Computed values

We ran r2SCAN+SOC on neutral V_Hf in Hf2Ti2Al3 (No. 65) (28-atom host supercell) and found that its density of states within about 0.4 eV of the Fermi energy is 0.677 states/eV per atom.
When Sn4P7N (No. 146) is calculated with DFT (PBEsol) (remark: doubtful: the cell and its end members may not have kept one structure), the mixing enthalpy with respect to Pa-3 SnN2 and Pa-3 SnP2 is 49.08 meV atom⁻¹.
We ran HSE06 hybrid DFT on the (100) surface of MgSc2Sn2 (No. 127) (film thickness 3.7 Å) and found that its vacuum work function is 3.91 eV.
When BaSr2Te2S (No. 15) is calculated with r2SCAN meta-GGA, the V/N is 36.4 Å3/atom.
We ran optB86b-vdW on the (001) surface of Sc3SeS2 (Immm) (5.6 Å film) (remark: doubtful: it includes the strain energy of another functional's geometry) and found that its E_surf is 1.39 J/m².
When Ag_Pd (14-fold site) in Pd3B (No. 62) (8.33% Ag doping) is calculated with HSE06 hybrid DFT, the density of states within about 0.4 eV of the Fermi energy is 0.294 states/eV per atom.
When Fe substituting for Pt in BaPtZnIn (R3m) (1 in 8) is calculated with BEEF-vdW (remark: doubtful: it includes the strain energy of another functional's geometry), the substitution energy is 2.44 eV.
We ran r2SCAN meta-GGA on neutral V_Ga in GaAlBN3 (No. 4) (36-atom host supercell) and found that its mean outward relaxation of the nearest neighbours around the defect is 0.156 Å and its maximum host-atom displacement Δr_max is 0.202 Å.
We ran HSE06 hybrid DFT on AuAsTe (No. 12) and found that its density of states within about 0.2 eV of the Fermi energy is 0.252 states/eV per atom.
We ran HSE06 hybrid DFT on neutral Zr_V in Zr3V2C5 (No. 12) (30-atom host supercell) and found that its density of states within about 0.4 eV of the Fermi energy is 0.265 states/eV per atom.
We ran HSE06 hybrid DFT on the (010) surface of MgHg2SeTe2 (Cm) (9.0 Å film) and found that its ionization potential (IP) is 5.87 eV.
When the (100) surface of Zr4NiCu (I422) (9.8 Å film) is calculated with HISS, the density of states within about 0.2 eV of the Fermi energy is 0.893 states/eV per atom.